gas-phase dissociative ionization e⁻ + HfEt(NMe2)3 → HfEt(NMe2)2 + NMe2⁺ (rearranged) + 2 e⁻ by PBE0-D3(BJ)//ωB97X-D3(BJ) (remark: not checked against measurements) => 0 K thermochemical limit for the reaction 9.94 eV
gas-phase dissociative ionization e⁻ + PCl2(hmds) → PCl(hmds) + Cl⁺ + 2 e⁻, hmds: bis(trimethylsilyl)amido by PBE0-D3(BJ)//ωB97X-D3(BJ) (remark: not checked against measurements) => 0 K thermochemical limit for the reaction 16.32 eV
gas-phase dissociative ionization e⁻ + Ti(NMe2) → Ti + NMe2⁺ (rearranged) + 2 e⁻ by B2GP-PLYP-D3(BJ)//ωB97X-D3(BJ) (remark: not checked against measurements; a ground state's spin is unsure) => 0 K thermochemical limit for the reaction 8.47 eV
gas-phase ion-pair formation e⁻ + MoCpCl2 → MoCl2⁻ + Cp⁺ + e⁻ by CCSD(T)//ωB97X-D3(BJ) (remark: not checked against measurements) => 0 K thermochemical limit for the reaction 9.90 eV
the gas-phase dissociative electron attachment e⁻ + SiF2(NHtBu) → SiF(NHtBu)⁻ + F by CCSD(T)//ωB97X-D3(BJ) (remark: not checked against measurements) => 0 K thermochemical limit for the reaction 4.78 eV
Cl atom loss from gaseous AlCl3(thf) upon electron attachment to leave AlCl2(thf)⁻ as weakly associated fragments, thf: tetrahydrofuran by CCSD(T)//ωB97X-D3(BJ) (remark: not checked against measurements) => 0 K thermochemical limit for the reaction 3.91 eV
the gas-phase dissociative electron attachment e⁻ + Htriaz → CH3CHNNNHCH(CH3)2⁻ + CH3, parent molecule: 1,3-diisopropyltriazene by CCSD(T)//ωB97X-D3(BJ) (remark: not checked against measurements) => 0 K thermochemical limit for the reaction 2.26 eV
gas-phase dissociative electron attachment e⁻ + SiF3(iPr-amd) → SiF2(iPr-amd) + F⁻, iPr-amd: N,N'-diisopropylacetamidinato by PBE0-D3(BJ)//ωB97X-D3(BJ) (remark: not checked against measurements) => 0 K thermochemical limit for the reaction 3.43 eV